DFT results

Cd2OS (space group I-42d)
functional: r²SCAN
V/N: 20.3 Å3/atom

Nb5Hf (space group C2/m)
functional: WC
mean density of states in a window of roughly ±0.2 eV centred on EF: 1.525 states/eV per atom